| Crystal | System | Method | Remark | Result |
|---|---|---|---|---|
| methylated amorphous SiO2 with 2.8 Si-CH3/nm² and 1.4 OH/nm² (model of SiOCH) | reaction O-H* + MoCl5 → O-MoCl4* + HCl at a full inhibitor layer of acetic acid (bound by AcOH + OH* → C2H3O2* + H2O; 0.7 per nm²), 10 Pa gas pressure, 1.45 nm² cell | transition-state theory on r2SCAN+rVV10 | not checked against measurements; one patch of a glass that a learned potential made; the slab may have a lower form; with estimated vibrations | log10 of the net rate per site in s⁻¹, ignoring competing reactions (250 °C) -16.3; log10 of the net rate per site in s⁻¹, ignoring competing reactions (400 °C) -12.9; log10 of the net rate per site in s⁻¹, ignoring competing reactions (550 °C) -10.7 |
| bare W(110) slab | reaction Mo(CO)6 → Mo(CO)5* + CO* at a full inhibitor layer of thiophene (bound by thiophene → C4H4S*; 2.7 per nm²), less one molecule per cell,, 10 Pa gas pressure, 1.48 nm² cell | transition-state theory on rev-vdW-DF2//r2SCAN+rVV10 | not checked against measurements; an upper limit; other bonds change too; with estimated vibrations | log10 of the net rate per site in s⁻¹, ignoring competing reactions (150 °C) 4.2; log10 of the net rate per site in s⁻¹, ignoring competing reactions (250 °C) 4.2; log10 of the net rate per site in s⁻¹, ignoring competing reactions (350 °C) 4.1 |
| bare TiN(100) surface | reaction RuO4 → RuO3* + O* at a full inhibitor layer of N,N-dimethylaniline (bound by PhNMe2 → C8H10N* + ½ H2; 2.2 per nm²), less one molecule per cell,, 10 Pa gas pressure, 1.78 nm² cell | transition-state theory on optB88-vdW//r2SCAN+rVV10 | not checked against measurements; from a constrained structure, not a true saddle; its electronic state is in doubt; other bonds change too; with estimated vibrations | log10 of the net rate per site in s⁻¹, ignoring competing reactions (150 °C) 4.3; log10 of the net rate per site in s⁻¹, ignoring competing reactions (250 °C) 4.3; log10 of the net rate per site in s⁻¹, ignoring competing reactions (350 °C) 4.2 |
| bare Ru(0001) | reaction Ru(chd)(CO)3 → Ru(chd)(CO)2* + CO* (Ru(chd)(CO)3 = tricarbonyl(1,3-cyclohexadiene)ruthenium) at a full inhibitor layer of 3-hexyne (bound by hexyne → C6H9* + ½ H2; 3.2 per nm²), 1.57 nm² cell, gas at 10 Pa | transition-state theory on optB88-vdW//r2SCAN+rVV10 | not checked against measurements; a higher saddle may lie on the way; from a constrained structure, not a true saddle; with estimated vibrations | log10 of the net rate per site in s⁻¹, ignoring competing reactions (150 °C) -16.8; log10 of the net rate per site in s⁻¹, ignoring competing reactions (250 °C) -14.4; log10 of the net rate per site in s⁻¹, ignoring competing reactions (350 °C) -13.8 |